Simulation summary

At the r2SCAN level, orthorhombic Lu3C (space group Immm, No. 71) shows a S-wave velocity of the polycrystalline material of 2.166 km/s and a Debye temperature from elastic wave velocities of 251.7 K.

According to r2SCAN, 1T-PdSe2 has a N(E) within ~0.2 eV of EF of 0.372 states/eV per atom and a mean Fermi speed of 4.975 10⁵ m/s.

According to r2SCAN, rhombohedral KTaF6 (space group R-3, No. 148) has a lowest optical phonon frequency at Γ (imaginary shown as negative) of 13.47 cm⁻¹, a mean electronic dielectric constant ε∞ of 1.684, a long-wavelength index of refraction (isotropic average) of 1.298 and a birefringence (ne − no) of 0.000.

According to LDA, orthorhombic Rb2V2Br5Cl (space group Amm2, No. 38) (remark: not the ground state; doubtful: it includes the strain energy of another functional's geometry) has a ΔHf of -1.53 eV per atom.